Simulation summary

Compound & Symmetry & Method & Result \\
\hline
SrGe$_2$O$_5$ & C2/c, monoclinic & HSE06 hybrid DFT & calculated least direct gap 4.40 eV; density 5.39 g/cm³ \\
NaLa$_2$TaO$_6$ & R$\bar{3}$, rhombohedral & r2SCANh & calculated least direct gap 5.58 eV; density 6.98 g/cm³; energy above competing phases 41 meV/atom \\